RPBE on r2SCAN geometries gives substitutional Ge on the Ta site in amorphous Ta50N32O18 (sample mean, one value per site) (remark: not checked against measurements; a learned potential made the glass; some hops differ from the host atom's; only 2 sites gave a value; sites were chosen for an easy hop of the host's atom) a binding energy to a neighbouring Ta vacancy (positive if they attract) of -0.38 eV and an activation energy of the vacancy hop relative to Ta's own (barrier difference less binding) of 0.18 eV.
r2SCAN gives substitutional Au on the Ta site in amorphous Ir45Ta55 (sample mean, one value per site) (remark: not checked against measurements; a learned potential made the glass; only 1 site gave a value; sites were chosen for an easy hop of the host's atom) a binding energy to a neighbouring Ta vacancy (positive if they attract) of -0.08 eV and a barrier to hop into a neighbouring Ta vacancy of 0.09 eV.
PBEsol on r2SCAN geometries predicts that substitutional P on the Ta site in amorphous Ta50C25N25 (sample mean, one value per site) (remark: not checked against measurements; a learned potential made the glass; some hops differ from the host atom's; only 2 sites gave a value; sites were chosen for an easy hop of the host's atom) has a binding energy to a neighbouring Ta vacancy (positive if they attract) of -0.27 eV and an activation energy of the vacancy hop relative to Ta's own (barrier difference less binding) of 0.04 eV.
RPBE on r2SCAN geometries gives substitutional Bi on the Ta site in amorphous Ni50Ta50 (sample mean, one value per site) (remark: not checked against measurements; a learned potential made the glass; only 2 sites gave a value; sites were chosen for an easy hop of the host's atom) a binding energy to a neighbouring Ta vacancy (positive if they attract) of 1.00 eV.
RPBE on r2SCAN geometries predicts that Na on Ta's site in amorphous Ta50N32O18 (mean over sites) (remark: not checked against measurements; a learned potential made the glass; only 2 sites gave a value; sites were chosen for an easy hop of the host's atom) has a binding energy to a neighbouring Ta vacancy (positive if they attract) of 0.03 eV and an activation energy of the vacancy hop relative to Ta's own (barrier difference less binding) of -1.69 eV.
RPBE on r2SCAN geometries gives substitutional Ga on the Ta site in amorphous Ta75Si25 (sample mean, one value per site) (remark: not checked against measurements; a learned potential made the glass; only 2 sites gave a value; sites were chosen for an easy hop of the host's atom) a binding energy to a neighbouring Ta vacancy (positive if they attract) of -0.06 eV.